Calculated properties

zinc tantalum oxide (Zn₃Ta₂O₈) (space group No. 15), neutral V_O center, oxygen chemical potential at its upper limit by r2SCAN -> E_f 5.16 eV